Simulation summary

Ag2AuRuLu4 (space group #166) | PET-OMAD-S (machine-learned potential) | formation energy from the elements -0.53 eV per atom
Al2SeS (space group #31) | r2SCAN+D3(BJ) (remark: doubtful: it includes the strain energy of another functional's geometry) | formation energy from the elements -0.88 eV per atom
Ni3IrFe2B6 (space group #38) | SevenNet-0 (machine-learned potential) (remark: doubtful: it relaxed to a cell whose proportions differ from the given one's by over 8%) | formation energy from the elements -0.28 eV per atom
NiFe (space group Pm-3m) | DFT-PBEsol | formation energy from the elements 0.10 eV per atom
Fe2Na7RbO6 (space group #12) | PBE+U | formation energy from the elements -1.54 eV per atom
Ir5Y6Eu2C12 (space group #12) | PBE+U | formation energy from the elements -0.30 eV per atom
Al4Ni3Pd (space group #123) | SevenNet-0 (machine-learned potential) | formation energy from the elements -0.74 eV per atom
PbSi3C4 (space group #156) | MACE-MPA-0 (machine-learned potential) | formation energy from the elements 0.30 eV per atom